Formula; System; Functional; Result
gaseous Mo(NHSi(OSiH3)3)F5; -; ωB97X-D3(BJ); electric dipole magnitude 3.92 D
gaseous Zr(nPr)(OMe)3; -; PBE0-D3(BJ); "dipole moment of the molecule, μ 1.96 D; HOMO eigenvalue -6.43 eV; computed HOMO-LUMO energy gap 6.08 eV; zero-point energy (ZPE) 566.8 kJ mol⁻¹; S⦵(298 K) 570 J/(mol K); harmonic wavenumber of the strongest infrared band 1209 cm^-1"
calcium–rhodium neutral-atom pair in isolation; for the lowest state found, signed by the polarity of the rhodium end; scalar-relativistic r2SCAN; "net electric dipole at a pair distance of 0.25 Å 1.01 D; net electric dipole at a pair distance of 0.3 Å 0.66 D; net electric dipole at a pair distance of 0.35 Å -1.07 D; net electric dipole at a pair distance of 0.4 Å -2.15 D; net electric dipole at a pair distance of 0.45 Å -4.38 D; net electric dipole at a pair distance of 0.5 Å -1.14 D"
an isolated pair of neutral Ir and Pb atoms; lowest electronic state found, positive if the Pb end is positive; scalar-relativistic r2SCAN; "net electric dipole at a pair distance of 1.6 Å 1.24 D; net electric dipole at a pair distance of 1.8 Å 1.36 D; net electric dipole at a pair distance of 2 Å 0.67 D; net electric dipole at a pair distance of 2.2 Å 1.19 D; net electric dipole at a pair distance of 2.4 Å 1.72 D"